A neutral Cu_{Ag} center (4-fold site) in La2Ag3CuAl4 (space group P-4m2) (40-atom host supercell, chemical potentials taken from the elemental phases) was studied in vdW-DF (remark: doubtful: it includes the strain energy of another functional's geometry), where its defect formation energy equals -0.34 eV.
Within LDA, a neutral Ga_{P} center (next to 2 Ga and 2 In) in ordered In0.8Ga0.2P0.4As0.6 (space group P1) (30-atom host supercell, chemical potentials taken from the elemental phases) (remark: doubtful: it includes the strain energy of another functional's geometry) is found to have a defect formation energy of 1.58 eV.
A neutral V_{Se} center (next to 2 Hf and 1 Ta) in HfTaSnSe6 (space group Cm) (27-atom host supercell, chemical potentials taken from the elemental phases) was studied in rVV10, where its defect formation energy equals 2.02 eV.
Within HSE06, a neutral O vacancy (site 2 of 4) in KLuW2O8 (space group C2/c) (24-atom cell, from the pure elements) (remark: doubtful: it includes the strain energy of another functional's geometry) is found to have a defect formation energy of 5.52 eV.